| crystal | space group | system | theory | remark | result |
|---|---|---|---|---|---|
| gas-phase dissociative ionization e⁻ + EtCHO → CH2CHO + CH3⁺ + 2 e⁻ | - | parent molecule: propanal | ωB97M-V//ωB97X-D3(BJ) | - | thermochemical threshold energy at 0 K 13.28 eV |
| lone In ad-atom on Mo(110) | - | - | transition-state theory on RPBE with r2SCAN+rVV10's prefactor | the same calculation in r2SCAN+rVV10 missed its lab check on barriers | rate per path of hopping in the easiest direction (25 °C) 7.7e+08 s⁻¹; rate per path of hopping in the easiest direction (100 °C) 3.7e+09 s⁻¹; rate per path of hopping in the easiest direction (250 °C) 2.2e+10 s⁻¹; rate per path of hopping in the easiest direction (400 °C) 5.8e+10 s⁻¹ |
| GaN | - | chromium-on-gallium substitution (Cr_Ga), charge-state-specific ground-state geometry | HSEsol | not checked against measurements | lowest principal value of the elastic dipole (positive if it expands the crystal) (charge +1, Fermi level at the valence band top) -3.4 eV; middle principal value of the elastic dipole (positive if it expands the crystal) (charge +1, Fermi level at the valence band top) 0.3 eV; highest principal value of the elastic dipole (positive if it expands the crystal) (charge +1, Fermi level at the valence band top) 0.3 eV |
| Si(100)-(2×1) slab, one OH plus one H per dimer, every OH on the same row side | - | etch step (*Si)2(*SiH)Si(OH) + HCl(g) → (*Si)(*SiH)SiCl(OH) + *SiH (HCl breaking the Si-Si back bond), surface unit cell of 1.18 nm² | ωB97M-V//r2SCAN+rVV10 | r2SCAN+rVV10 missed its lab check on barriers; a lower path may exist | activation barrier (from the adsorbed state) 2.29 eV; transition-state energy (relative to the separated reactants) 1.83 eV; reverse barrier 2.39 eV |
| bare Ru(0001) | - | C atom (in C8H10ORu; bonded to 2 H, C and Ru) of reacted RuCpEt(CO)2 (split into C8H10ORu (on Ru) and CO (on Ru)), coverage 0.99 per nm² | r2SCAN+rVV10 | other products may be lower | shortest bond length C-H 1.09 Å; longest bond length C-H 1.13 Å; bond length C-C 1.52 Å; bond length C-Ru 2.18 Å; height above the adsorbate-free surface's top heavy atom 2.7 Å |
| B31 NiSi | - | niobium-on-nickel substitution complexed with a nickel-site vacancy (Nb_Ni–V_Ni), minimum-energy geometry along the jump path | RPBE | a rival form or path lies close; not checked against measurements | lowest principal value of the elastic dipole (positive if it expands the crystal) 1.9 eV; middle principal value of the elastic dipole (positive if it expands the crystal) 5.2 eV; highest principal value of the elastic dipole (positive if it expands the crystal) 9.1 eV |
| gaseous HfCl2Br⁻ | - | singlet, anion of: bromodichlorohafnium | ωB97X-D3(BJ) | - | Hf-Cl distance (center to ligand) 2.379 Å; Hf-Br distance 2.533 Å; Br-Hf-Cl angle 121 degrees; Cl-Hf-Cl angle 118 degrees |
| NH2 adsorbed on Rh(111) precovered with 1.3 acac per nm² | - | 1.57 nm² cell, acac: acetylacetonate | rev-vdW-DF2 | this method missed its lab check on clean surfaces; the clean surface's cell may differ in width | change in adsorption energy from the clean surface (positive if weaker) -0.02 eV |
| Langmuir–Hinshelwood step H2* + Cl* → HCl* + H* on Si-terminated TaSi2(10-12) | - | - | r2SCAN+rVV10//rev-vdW-DF2 | the same calculation in rev-vdW-DF2 missed its lab check | activation barrier from the separately adsorbed reactants 1.10 eV |
| vacuum-separated ZrO2 (101) slab containing 8 cation planes and constructed from the tetragonal structure (space group P42/nmc) | - | orientation given for a 3.6 × 3.6 × 5.2 Å bulk cell, each surface carrying 4 adsorbed H2O per 45 Å² | r2SCAN+rVV10 | not checked against measurements | mean bond length of OH bound to 3 cations (at the surface) 2.37 Å; mean Bader charge of OH bound to 3 cations (at the surface) -0.72 e; mean bond length of H2O bound to 1 cation (at the surface) 2.43 Å; mean Bader charge of H2O bound to 1 cation (at the surface) -0.02 e |
| Ni(cyclo[CCHCHCHCH]) adsorbed on Al/Ni-terminated NiAl(110) precovered with 1.8 Ni(Cp) per nm² | - | 1.64 nm² surface supercell | RPBE//rev-vdW-DF2 | the same calculation in rev-vdW-DF2 missed its lab check on clean surfaces | formation energy (against Ni(s), CH4(g) and H2(g)) 7.89 eV |
| gas-phase dissociative ionization e⁻ + AlMe2(OSiH3) → AlMe2 + SiH3O⁺ (rearranged) + 2 e⁻ | - | - | B2GP-PLYP-D3(BJ)//ωB97X-D3(BJ) | not checked against measurements | thermochemical threshold energy at 0 K 12.07 eV |
| amorphous Si3N4, surface groups: 4.3 NH2/nm² + 4.3 NH/nm² | - | reaction [C4H10O3Si]H* + RuO4 → [C4H10O3Si]ORuO2(OH)* at a full inhibitor layer of butyltrihydroxysilane (bound by Si(nBu)(OH)3 + NH2* → SiC4H11O3* + NH3; 3.4 per nm²), less one molecule per cell,, lateral cell area 1.16 nm², under 10 Pa of gas | transition-state theory on rev-vdW-DF2//r2SCAN+rVV10 | not checked against measurements; its edge-sharing tetrahedra may be unusually reactive; one patch of a glass that a learned potential made; the reference layer relaxed to a lower form; the slab has a lower form; with estimated vibrations | log10 of the net rate per site in s⁻¹, ignoring competing reactions (150 °C) -4.4; log10 of the net rate per site in s⁻¹, ignoring competing reactions (250 °C) -4.0; log10 of the net rate per site in s⁻¹, ignoring competing reactions (350 °C) -5.1 |
| monoclinic HfO2 | P21/c | iridium-on-hafnium substitution (Ir_Hf), overall spin moment 1 μB when the defect charge is -4, 0 μB when it is -5, metastable arrangement when it is -5 | DD-r2SCAN | one charge is never the lowest (negative U); an unsure charge correction | mass-weighted displacement ΔQ between the charge states (-4/-5) 4.54 amu^½ Å; largest displacement of an atom between the charge states (-4/-5) 0.26 Å |
| PtTe2 | P-3m1 | geometry optimized at the r²SCAN level | HSE06 | without dispersion, so weakly bound layers or chains may lie too far apart | product ρλ of resistivity and mean free path (constant mean free path, along a) 28.4 ×10⁻¹⁶ Ω m²; product ρλ of resistivity and mean free path (constant mean free path, along c) 24.8 ×10⁻¹⁶ Ω m²; product ρλ of resistivity and mean free path (constant mean free path, from the conductivity's mean over directions) 27.1 ×10⁻¹⁶ Ω m² |
| GeH4 on bare CoSi2(111) terminated by a Si-Co-Si trilayer | - | molecular adsorption, coverage 0.91 nm⁻² | r2SCAN+rVV10 | not checked against measurements; at best metastable, as a reacted form is lower in r2SCAN+rVV10 | adsorption energy (negative if bound) -0.21 eV |